Within r2SCAN with HSE06 band edges, niobium substituting for hafnium (Nb$_{Hf}$) in ordered Hf$_{0.875}$Zr$_{0.125}$O$_2$ (space group P1) (site 1a: 0.02 0.02 0.5) is found to have an E(+/0) - E$_{VBM}$ of 3.98 eV, an E$_{CBM}$ - E(+/0) of 1.93 eV and an E$_{CBM}$ - E(0/-) of 1.52 eV.
the Ni-Pt compound Ni$_5$Pt$_3$ (space group P4/mmm) was studied in r2SCAN + spin-orbit coupling, where its magnetocrystalline anisotropy constant equals -0.64 MJ/m³ and its anisotropy energy E$_{ani}$ equals -0.080 meV per magnetic atom.
Within HSE06 + spin-orbit coupling, bismuth rhenium oxide (BiRe$_2$O$_6$) (space group C2/c) is found to have a Seebeck coefficient S of the undoped material at room temperature along the principal axis of lowest conductivity of -5 μV K⁻¹, a Seebeck coefficient S of the undoped material at 600 K along the principal axis of lowest conductivity of 4 μV K⁻¹ and a Seebeck coefficient S of the undoped material at 900 K along the principal axis of lowest conductivity of 10 μV K⁻¹.
Within r2SCAN + spin-orbit coupling, GdO2 (space group C2/m) is found to have an orbital moment per Gd atom for M ∥ [1 0 0.02] of 0.015 μB and a Gd orbital moment for magnetization along the b axis of 0.016 μB.
BaBi2Ga2O7 (space group C2) was studied in DFT (r2SCAN), where its one-dimensional rms displacement of Ba atoms at 298 K equals 0.111 angstrom, its one-dimensional rms displacement of Bi atoms at 298 K equals 0.103 angstrom, its one-dimensional rms displacement of Ga atoms at 298 K equals 0.100 angstrom and its one-dimensional rms displacement of O atoms at 298 K equals 0.131 angstrom.
Within r2SCAN with HSE06 band edges, tin substituting for bismuth (Sn$_{Bi}$) in Bi$_2$ClErO$_4$ (space group P4/mmm) (at the allowed chemical potentials that minimize its formation energy) is found to have a charge-state +1 formation energy (E$_F$ at the VB maximum) of -0.09 eV.
Within DFT (r2SCAN), the Mg-Pt-Ag compound Mg$_6$PtAg$_2$ (space group P-3m1) is found to have a zz component of the Pt electric-field-gradient tensor in its principal axis system of 1.94 ×10²¹ V/m² and a Pt quadrupolar asymmetry parameter η$_Q$ of 0.00.
the Y-Zn-In compound Y$_3$Zn$_2$In (space group P4/mmm) was studied in DFT (r2SCAN), where its nearest-neighbour Y–Zn distance equals 3.06 angstrom and its nearest-neighbour Y–In distance equals 3.27 angstrom.
Within r2SCAN + spin-orbit coupling, manganese cobalt ruthenium germanide (MnCoRuGe) (space group F-43m) is found to have a magnetocrystalline anisotropy constant of -0.55 MJ/m³ and an anisotropy energy E$_{ani}$ of -0.088 meV per magnetic atom.
Within DFT (r2SCAN), the 197Au Mössbauer spectrum of LaRhAuGa2 (space group P4/nmm) is found to have a QS(Au) of -0.10 mm/s.
Within DFT (r2SCAN), rhodium tetrafluoride (RhF$_4$) (space group Fdd2) is found to have a r.m.s. amplitude of vibration of rhodium parallel to the a axis at 298 K of 0.084 angstrom, an rms displacement of Rh along the b axis at 298 K of 0.081 angstrom, a 298 K rms displacement ⟨u_c²⟩^(1/2) of rhodium atoms of 0.100 angstrom, a r.m.s. amplitude of vibration of fluorine parallel to the a axis at 298 K of 0.123 angstrom, an rms displacement of F along the b axis at 298 K of 0.119 angstrom and a 298 K rms displacement ⟨u_c²⟩^(1/2) of fluorine atoms of 0.123 angstrom.
Within DFT (r2SCAN), Ba2PdHfO6 (space group Fm-3m) is found to have a Fröhlich polaron constant α of conduction electrons of 1.52 and an E$_b$ (electron polaron) of 100 meV.